When Al_Si–O_i in β-silicon nitride (space group P63/m) (defect charge of -1) is calculated with DFT-r2SCAN (remark: such values missed their lab check), the initial-state N 1s binding-energy shift from the perfect crystal (one atom 1.5 Å from the defect's centre) is 1.13 eV, the initial-state N 1s binding-energy shift from the perfect crystal (mean over 2 atoms 2.1 Å from the defect's centre) is -1.63 eV, the initial-state Si 2p binding-energy shift from the perfect crystal (mean over 2 atoms 2.7 Å from the defect's centre) is -0.37 eV, the initial-state N 1s binding-energy shift from the perfect crystal (one atom 2.7 Å from the defect's centre) is -1.35 eV, the initial-state N 1s binding-energy shift from the perfect crystal (one atom 2.9 Å from the defect's centre) is -0.50 eV and the initial-state Si 2p binding-energy shift from the perfect crystal (one atom 2.9 Å from the defect's centre) is -0.79 eV.
When B on Ga's site next to interstitial H in wurtzite GaN (space group P63mc) (charge +1) is calculated with DFT-r2SCAN (remark: such values missed their lab check), the initial-state N 1s binding-energy shift from the perfect crystal (one atom 1.8 Å from the defect's centre, the lower in value of 2 sorts there) is 0.88 eV, the initial-state N 1s binding-energy shift from the perfect crystal (mean over 2 atoms 1.8 Å from the defect's centre, the higher in value of 2 sorts there) is 0.94 eV, the initial-state N 1s binding-energy shift from the perfect crystal (one atom 1.9 Å from the defect's centre) is 0.63 eV and the initial-state N 1s binding-energy shift from the perfect crystal (one atom 3.1 Å from the defect's centre) is 0.38 eV.